HSE06 ΔSCF on r2SCAN+rVV10 geometries gives an S atom (in F4S, which has no bond to the surface; bonded to 4 F) of reacted SF6 (split into F4S (with no bond to the surface) and 2 × F (on Si)) on Si(100)-(2×1):H,OH with one of each on every dimer and all OH along the same edge of the row (at a coverage of 0.85/nm²) (remark: not checked against measurements; other products may be lower; less sure, as electrons probably drifted into a level that the hole pulls down; a charge-transfer final state, so the main line may lie higher) a shift in S 2p3/2 core ionisation energy relative to sulfur attached to 6 F in SF₆ gas of -6.07 eV.
r2SCAN ΔSCF on r2SCAN+rVV10 geometries predicts that an S atom (in C2H5S; bonded to C, and to 2 Si of the surface) of reacted EtSH (split into C2H5S (on Si) and H (on Si)) on bare NiSi(010), in the setting Pnma, whose b is the shortest axis (coverage 0.89 per nm²) (remark: not checked against measurements; the thin slab distorts; the surface is metastable, as it has a lower form; other products may be lower) has a core-level S 2p3/2 binding-energy shift (relative to S bonded to H and C in gaseous EtSH, after adding the adsorbate-free surface's work function) of -1.66 eV, an initial-state part of the S 2p3/2 shift (relative to S bonded to H and C in gaseous EtSH, after adding the adsorbate-free surface's work function) of 1.86 eV and a final-state (screening) part of the S 2p3/2 shift (relative to S bonded to H and C in gaseous EtSH, after adding the adsorbate-free surface's work function) of -3.52 eV.
r2SCAN ΔSCF on r2SCAN+rVV10 geometries predicts that an S atom (bonded to H and C, and to 2 Mo of the surface) of intact adsorbed BuSH on bare Mo(110) slab (at a coverage of 0.89/nm²) (remark: not checked against measurements; at best metastable, as a reacted form is lower) has a core-level S 2p3/2 binding-energy shift (relative to S bonded to H and C in gaseous BuSH, after adding the adsorbate-free surface's work function) of -0.41 eV, an initial-state part of the S 2p3/2 shift (relative to S bonded to H and C in gaseous BuSH, after adding the adsorbate-free surface's work function) of 2.82 eV and a final-state (screening) part of the S 2p3/2 shift (relative to S bonded to H and C in gaseous BuSH, after adding the adsorbate-free surface's work function) of -3.23 eV.
r2SCAN ΔSCF on r2SCAN+rVV10 geometries gives an S atom (bonded to 3 Co of the surface) of reacted H2S (split into S (on Co) and 2 × H (on Co)) on bare Co(0001) slab (at a coverage of 1.19/nm²) (remark: not checked against measurements; other products may be lower) an EB(S 2p3/2) + Φ(adsorbate-free surface) − EB(S 2p3/2 of S bonded to 2 H in gas-phase H₂S) of -4.38 eV, a sulfur 2p3/2 chemical shift (initial-state part, relative to sulfur bonded to 2 H in H₂S vapour, after adding the work function of the surface without adsorbates) of 0.38 eV and a S 2p3/2 binding-energy shift due to final-state effects, relative to sulfur bonded to 2 hydrogen atoms in gaseous H₂S, after adding the work function of the surface without adsorbates of -4.76 eV.
PBEsol ΔSCF on r2SCAN+rVV10 geometries predicts that an S atom (bonded to 2 H, and to Ir of the surface) of intact adsorbed H2S on bare Ir(111) slab (at a coverage of 0.98/nm²) (remark: not checked against measurements; at best metastable, as a reacted form is lower) has an EB(S 2p3/2) + Φ(adsorbate-free surface) − EB(S 2p3/2 of S bonded to 2 H in gas-phase H₂S) of -0.71 eV.
PBEsol ΔSCF on r2SCAN+rVV10 geometries gives an S atom (in ClOS; bonded to O and Cl) of reacted SOCl2 (split into ClOS (on Si) and Cl (on Ge)) on Si₀.₅Ge₀.₅(100)(2×1) surface with one hydrogen atom bonded to each end of every dimer (at a coverage of 0.82/nm²) (remark: not checked against measurements; one random arrangement of the alloy; other products may be lower; less sure, as electrons probably drifted into a level that the hole pulls down) a S 2p3/2 XPS chemical shift with respect to S bound to O and 2 Cl in gas-phase SOCl₂ of -5.04 eV.
r2SCAN ΔSCF on r2SCAN+rVV10 geometries predicts that an S atom (in C4H4S; bonded to C, and to 2 Ru of the surface) of reacted thiophene (rearranged) on bare Ru(0001) slab (at a coverage of 0.99/nm²) (remark: not checked against measurements; other products may be lower) has a core-level S 2p3/2 binding-energy shift (relative to S bonded to 2 C in gaseous thiophene, after adding the adsorbate-free surface's work function) of -2.44 eV, an initial-state part of the S 2p3/2 shift (relative to S bonded to 2 C in gaseous thiophene, after adding the adsorbate-free surface's work function) of 0.92 eV and a final-state (screening) part of the S 2p3/2 shift (relative to S bonded to 2 C in gaseous thiophene, after adding the adsorbate-free surface's work function) of -3.36 eV.
PBEsol ΔSCF on r2SCAN+rVV10 geometries gives an S atom (in a molecule with no bond to the surface; bonded to H and C) of intact adsorbed PhSH on a-Al₂O₃ (7.2 OH/nm²) (at a coverage of 0.90/nm²) (remark: not checked against measurements; one small patch, and a learned potential made the glass; the surface is metastable, as it has a lower form) a core-level S 2p3/2 binding-energy shift (relative to S bonded to H and C in gaseous PhSH) of 0.02 eV.
PBEsol ΔSCF on r2SCAN+rVV10 geometries predicts that an S atom (bonded to O and 2 Cl, and to Rh of the surface) of intact adsorbed SOCl2 on bare Rh(111) (coverage 1.01 per nm²) (remark: not checked against measurements; at best metastable, as a reacted form is lower) has a vacuum-referenced S 2p3/2 BE shift (WF of the adsorbate-free surface added) from S coordinated to O and 2 Cl in SOCl₂ vapor of -3.62 eV.
HSE06 ΔSCF on r2SCAN+rVV10 geometries gives an S atom (in SH, which has no bond to the surface; bonded to H; accepting 5 H bonds from N) of reacted H2S (split into SH (with no bond to the surface) and H (on N)) on AlN(101̄0) with 1 ML of NH₂ on Al and 1 ML of H on N (1 ML = one per top-layer atom of that element) (at a coverage of 1.08/nm²) (remark: not checked against measurements; other products may be lower) a shift in S 2p3/2 core ionisation energy relative to sulfur attached to 2 H in H₂S gas of -5.46 eV.
HSE06 ΔSCF on r2SCAN+rVV10 geometries predicts that an S atom (bonded to H and C, and to Hf of the surface; donating an H bond to O) of intact adsorbed BuSH on hydroxylated m-HfO₂(1̄11) with terminal and bridging OH coverages of 2.3 and 2.3 nm⁻² (at a coverage of 0.76/nm²) (remark: not checked against measurements) has a core-level S 2p3/2 binding-energy shift (relative to S bonded to H and C in gaseous BuSH) of -0.77 eV.
PBEsol ΔSCF on r2SCAN+rVV10 geometries gives an S atom (in CH3S; bonded to C, and to 2 Ru of the surface) of reacted MeSH (split into CH3S (on Ru) and H (on Ru)) on clean (110)-oriented RuAl surface (at a coverage of 1.00/nm²) (remark: not checked against measurements; other products may be lower) a core-level S 2p3/2 binding-energy shift (relative to S bonded to H and C in gaseous MeSH, after adding the adsorbate-free surface's work function) of -2.27 eV.
r2SCAN ΔSCF on r2SCAN+rVV10 geometries gives an S atom (bonded to 2 H, and to Ti of the surface) of intact adsorbed H2S on clean (100)-oriented TiN surface (at a coverage of 0.86/nm²) (remark: not checked against measurements) an EB(S 2p3/2) + Φ(adsorbate-free surface) − EB(S 2p3/2 of S bonded to 2 H in gas-phase H₂S) of -2.82 eV, a sulfur 2p3/2 chemical shift (initial-state part, relative to sulfur bonded to 2 H in H₂S vapour, after adding the work function of the surface without adsorbates) of 0.80 eV and a S 2p3/2 binding-energy shift due to final-state effects, relative to sulfur bonded to 2 hydrogen atoms in gaseous H₂S, after adding the work function of the surface without adsorbates of -3.62 eV.
RPBE ΔSCF on r2SCAN+rVV10 geometries gives an S atom (bonded to 3 Cu of the surface) of adsorbed atomic S on bare Cu(111) slab (at a coverage of 1.14/nm²) (remark: not checked against measurements) an EB(S 2p3/2) + Φ(adsorbate-free surface) − EB(S 2p3/2 of S bonded to 2 H in gas-phase H₂S) of -4.80 eV.
r2SCAN ΔSCF on r2SCAN+rVV10 geometries predicts that an S atom (bonded to 2 C, and to Ti of the surface) of intact adsorbed thiophene on bare C54-phase TiSi₂(001) (at a coverage of 0.64/nm²) (remark: not checked against measurements; the thin slab distorts; the surface is metastable, as it has a lower form) has a core-level S 2p3/2 binding-energy shift (relative to S bonded to 2 C in gaseous thiophene, after adding the adsorbate-free surface's work function) of -2.77 eV, an initial-state part of the S 2p3/2 shift (relative to S bonded to 2 C in gaseous thiophene, after adding the adsorbate-free surface's work function) of 0.19 eV and a final-state (screening) part of the S 2p3/2 shift (relative to S bonded to 2 C in gaseous thiophene, after adding the adsorbate-free surface's work function) of -2.96 eV.
HSE06 ΔSCF on r2SCAN+rVV10 geometries predicts that an S atom (bonded to H and C, and to Ti of the surface) of intact adsorbed EtSH on hydroxylated anatase TiO2(001), with 4.7 terminal OH per nm² (coverage 0.78 per nm²) (remark: not checked against measurements; the real surface's full reconstruction is left out) has a S 2p3/2 XPS chemical shift with respect to gaseous ethanethiol (S bonded to H and C) of -0.15 eV.